Ta4Mn (space group I4/m) by LDA => density of states within about 0.2 eV of the Fermi energy 0.848 states/eV per atom
BaPtSn (space group P-6m2) by PBEsol => density of states within about 0.2 eV of the Fermi energy 0.801 states/eV per atom, Fermi-surface average of vF 4.285 10⁵ m/s
V2Al3 (space group C2/m) by HISS => density of states within about 0.2 eV of the Fermi energy 0.206 states/eV per atom
Ca2IrCuC (space group P4/mmm) by r2SCAN => density of states within about 0.2 eV of the Fermi energy 0.327 states/eV per atom
HfTaNbSi6 (space group P2) by r2SCAN+D3(BJ) => density of states within about 0.2 eV of the Fermi energy 0.206 states/eV per atom
VP2 (space group C2/m), +1.6% uniaxial deformation along [001], cell otherwise fixed by PBEsol => density of states within about 0.2 eV of the Fermi energy 0.195 states/eV per atom, strain-induced change in total energy 3.734 meV atom⁻¹, uniaxial stress σ (positive in tension) 5.476 GPa
RuPdNi2 (space group P4/mmm), in the unit cell of MnPdNi2 by HISS (remark: doubtful: the cells may be in different spin or electronic states, so their differences needn't come from the stated change) => density of states within about 0.2 eV of the Fermi energy 0.406 states/eV per atom
infinite-layer SrCuO2 (space group P4/mmm) by r2SCAN => density of states within about 0.2 eV of the Fermi energy 0.175 states/eV per atom, Fermi-surface average of vF 6.890 10⁵ m/s, modulus of rigidity (Hill average) 74.01 GPa, Hill-averaged Young's modulus 185.2 GPa, elastic stiffness constant C11 272.3 GPa, elastic stiffness constant C12 122.7 GPa
Cu2Ga2Al (space group P-3m1) by rSCAN => density of states within about 0.2 eV of the Fermi energy 0.328 states/eV per atom
L12 TiPt3 by r2SCAN+SOC (remark: doubtful) => density of states within about 0.2 eV of the Fermi energy 0.369 states/eV per atom
KNa2Hg3SbP (space group R3m), in the unit cell of KNa2Au3SbP by r2SCAN+D4 => density of states within about 0.2 eV of the Fermi energy 0.604 states/eV per atom
Y2Al (space group I4/mcm) by optB86b-vdW => density of states within about 0.2 eV of the Fermi energy 1.585 states/eV per atom
Ti3W3Au2 (space group R32) by r2SCAN+rVV10 => density of states within about 0.2 eV of the Fermi energy 0.897 states/eV per atom
In2NAs (space group P3m1), -3% (10-10) biaxial strain by rSCAN => density of states within about 0.2 eV of the Fermi energy 0.117 states/eV per atom
Cr3Bi2 (space group R-3m) by PBEsol => density of states within about 0.2 eV of the Fermi energy 0.668 states/eV per atom, modulus of rigidity (Hill average) 38.22 GPa, Hill-averaged Young's modulus 99.52 GPa, elastic stiffness constant C11 116.0 GPa, elastic stiffness constant C12 59.37 GPa, elastic stiffness constant C13 61.40 GPa
rock salt ZrN, -3% [111] uniaxial strain by vdW-DF3-opt1 => density of states within about 0.2 eV of the Fermi energy 0.318 states/eV per atom, Fermi-surface average of vF 10.19 10⁵ m/s, strain-induced change in total energy 11.06 meV atom⁻¹, uniaxial stress σ (positive in tension) -9.691 GPa